r2SCAN meta-GGA predicts that Ba2RhTaO6(111) (Fm-3m) has a surface energy of 1.56 J/m². r2SCAN+rVV10 gives CaCuSb(10-13) (P6_3/mmc) a surface energy of 1.07 J/m². r2SCAN+rVV10 predicts that the (001) surface of La2ThBi3 (I4/mmm) has a surface energy of 0.67 J/m². r2SCAN meta-GGA predicts that BaNiGe(201) (Pnma) (treated as non-magnetic) has a surface energy of 0.67 J/m².